Computed values

r2SCAN, with faces that a learned potential relaxed and DFT didn't run on Pb₂Hf₆Si [P-62m] finished: energy of formation of a 5 nm nanocrystal based on surface slabs optimised with an ML potential instead of DFT = -0.064 eV atom⁻¹
r²SCAN run on Mg5Pd2 [P63/mmc], (10-10) surface finished: specific surface energy = 1.00 J m⁻²
r²SCAN run on Cr₇Se₈ [C2/m] finished: bulk modulus B0 = 78 GPa
G0W0 from r2SCAN (with r2SCAN's spin-orbit coupling added) run on AgLa₃SiSe₇ [P6₃] finished: calculated direct bandgap Eg,dir (G0W0 with SOC) = 2.78 eV, calculated G0W0+SOC direct–fundamental gap difference = 0.28 eV
DD-r2SCANH with spin-orbit coupling run on CdZn2Te3 [Cc] finished: DD-r²SCANH Eg(min. direct) − Eg(fundamental) = 0.00 eV
r2SCAN+rVV10 run on Sn₁₅TiTe₁₆ (13-41) surface [Im-3m] finished: specific surface energy = 0.39 J m⁻²
r²SCAN run on NeV₅₄ [P4/mmm], non-spin-polarized finished: crystal density = 6.28 g cm⁻³, E_coh = 4.48 eV atom⁻¹, DOS at EF = 1.392 per eV per atom
r2SCANh run on W₁₂Sc₁₁ZnO₄₈ [P1] finished: ΔHf = -2.82 eV atom⁻¹
r2SCAN+rVV10 with independent particles and G0W0's gap, at 589 nm run on alacranite (As₈S₉) [P2/c], gap: G0W0, wavelength: 589, thickness: 500 finished: n at 589 nm (for ħω < direct Eg) = 2.71, optical birefringence at λ = 589 nm (provided ħω is below the direct bandgap) = 0.099
HSE06 run on Pd₂AgF₅ [C2/m] finished: calculated lowest direct bandgap = 2.36 eV
r²SCAN run on Ba7SrPt8Te8O48 [P312], (11-20) surface finished: specific surface energy = 1.67 J m⁻²
PBEsol run on Cu₂Ni₃La (30-31) surface [P6/mmm], non-spin-polarized finished: WF = 3.91 eV